Computed values

Pt(NH3)2Cl2 (dichlorodiammineplatinum(II)) (P-1) / r²SCAN+rVV10 / enthalpy of formation: -0.58 eV/atom [lab value: formation enthalpy = -467.4 kJ/mol (298 K, cis isomer)]
Sc4Ir7Ge6 (Im-3m) / r2SCAN (remark: metallic, and in good metals electrons carry most of the heat) / κe (Wiedemann–Franz, 300 K): 13 W/m-K / Pugh's ratio B/G: 1.72 / longitudinal speed of sound: 5.34 km s⁻¹ / sound velocity vT (shear mode): 3.05 km s⁻¹ / Debye-averaged speed of sound: 3.39 km s⁻¹ / Debye temperature: 402 K / amorphous limit of the lattice thermal conductivity: 1.0 W/m-K
CaFeRuSi2 (I-4m2) / r2SCAN / elastic stiffness C11: 203 GPa / elastic stiffness C12: 92.4 GPa / elastic stiffness C13: 83.2 GPa / elastic stiffness C33: 178 GPa / elastic stiffness C44: 76.2 GPa / elastic stiffness C66: 89.0 GPa
Zr2At3Cl3 (Amm2) / r²SCAN+rVV10 / cell volume per atom: 35.2 Å^3/atom
Cs2HgCdCl6 (Fm-3m) / r²SCAN+rVV10 / valence-band separation Ev1 − Ev2: 0.00 eV
Li4AlCr3O8 (P-1) / r²SCAN+U / dNN(Al–O): 1.92 Å / dNN(Cr–O): 1.99 Å / dNN(Li–O): 2.09 Å
Y4In2O (P21/m) / r2SCAN / product of resistivity and electron mean free path along the least favourable axis: 92.4 ×10⁻¹⁶ Ω m² / spin polarization P of the electric current: 5 %
RuPt5 (P4/mmm) / r2SCAN / plasma frequency ωp: 6.59 eV / rms electron group velocity at EF: 4.33 ×10⁵ m/s / product of resistivity and mean free path: 5.59 ×10⁻¹⁶ Ω m² / lowest plasma frequency ωp: 5.50 eV / Drude plasma energy (maximum over directions): 7.07 eV / resistivity–mean free path product along the best axis: 4.81 ×10⁻¹⁶ Ω m²